PuY2K3S6 (C2/m, monoclinic) by r2SCAN+rVV10 → energy offset ΔE to the next same-spin valence band 0.10 eV, splitting between the highest spin-up and highest spin-down valence states 1.49 eV
RuTl2Br2Cl4 (C2/m, monoclinic) by r2SCAN+rVV10 → energy offset ΔE to the next same-spin valence band 0.44 eV
olivine MnPO4 by r2SCAN+U → energy offset ΔE to the next same-spin valence band 0.05 eV
Rb3Ce3NpS8 (R-3m) by r2SCAN+rVV10 → energy offset ΔE to the next same-spin valence band 0.00 eV, splitting between the highest spin-up and highest spin-down valence states 2.02 eV
PaCs2Br5F (I4mm, tetragonal) by r2SCAN+rVV10 → energy offset ΔE to the next same-spin valence band 2.55 eV, splitting between the highest spin-up and highest spin-down valence states 2.55 eV
FeAcN2 (P3121, trigonal) by r²SCAN → energy offset ΔE to the next same-spin valence band 0.00 eV
UScK2Te4 (P2/m, monoclinic) by r2SCAN+rVV10 → energy offset ΔE to the next same-spin valence band 0.07 eV
MnSrO3 (C2221, orthorhombic) by r2SCAN+U → energy offset ΔE to the next same-spin valence band 0.12 eV
AuMgF6 (C2/c, monoclinic) by r²SCAN → energy offset ΔE to the next same-spin valence band 0.93 eV
WCa2Na3O6 (C2/m, monoclinic) by r2SCAN+U → energy offset ΔE to the next same-spin valence band 2.19 eV
SnCrRb2Cl6 (C2/m, monoclinic) by r2SCAN+U+rVV10 → energy offset ΔE to the next same-spin valence band 1.25 eV
NiCeCl6 (P-31m, trigonal) by r2SCAN+U+rVV10 → energy offset ΔE to the next same-spin valence band 0.00 eV
SnFeMg30O32 (P4/mmm, tetragonal) by r2SCAN+U → energy offset ΔE to the next same-spin valence band 0.08 eV
AmK2P4O12 (I-4, tetragonal) by r²SCAN → energy offset ΔE to the next same-spin valence band 0.03 eV
RaFe2P4O14 (P-1, triclinic) by r2SCAN+U → energy offset ΔE to the next same-spin valence band 0.00 eV
IrAcBa2O6 (C2/m, monoclinic) by r²SCAN → energy offset ΔE to the next same-spin valence band 0.36 eV
V25O32 (P1, triclinic) by r2SCAN+U → energy offset ΔE to the next same-spin valence band 0.04 eV
BiCeNa2Se4 (P2/m, monoclinic) by r2SCAN+rVV10 → energy offset ΔE to the next same-spin valence band 1.30 eV, splitting between the highest spin-up and highest spin-down valence states 1.30 eV
CoSr2RaO5 (I4/mcm, tetragonal) by r2SCAN+U → energy offset ΔE to the next same-spin valence band 0.00 eV
FeMnTlCl6 (P312, trigonal) by r2SCAN+U+rVV10 → energy offset ΔE to the next same-spin valence band 0.34 eV
PbHgNpBr6 (P-31c) by r2SCAN+rVV10 → energy offset ΔE to the next same-spin valence band 0.01 eV
Fe2TlKCl8 (C2/m, monoclinic) by r2SCAN+U+rVV10 → energy offset ΔE to the next same-spin valence band 0.00 eV
WLiRbBr6 (C2/c, monoclinic) by r2SCAN+U+rVV10 → energy offset ΔE to the next same-spin valence band 0.02 eV
KCuRuF6 (C2) by r²SCAN → energy offset ΔE to the next same-spin valence band 0.06 eV, splitting between the highest spin-up and highest spin-down valence states 0.53 eV
IrSr2Cs2O6 (C2/m, monoclinic) by r²SCAN → energy offset ΔE to the next same-spin valence band 0.01 eV
Ru2RaO6 (P-31m, trigonal) by r²SCAN → energy offset ΔE to the next same-spin valence band 0.58 eV
Li2CoMn(PO4)2 (P21/m) by r2SCAN+U → energy offset ΔE to the next same-spin valence band 0.05 eV
C14H30CoN2O16 (P-1, triclinic) by r2SCAN+U+rVV10 → energy offset ΔE to the next same-spin valence band 0.08 eV, splitting between the highest spin-up and highest spin-down valence states 0.08 eV
NpFr2I6 (Fm-3m, cubic) by r2SCAN+rVV10 → energy offset ΔE to the next same-spin valence band 0.00 eV
PdCeI6 (P-31m, trigonal) by r2SCAN+rVV10 → energy offset ΔE to the next same-spin valence band 0.00 eV
RaMn2Sb2 (I4/mmm) by r2SCAN+rVV10 → energy offset ΔE to the next same-spin valence band 0.09 eV
FeTlNaCl5 (C2/c, monoclinic) by r2SCAN+U+rVV10 → energy offset ΔE to the next same-spin valence band 0.00 eV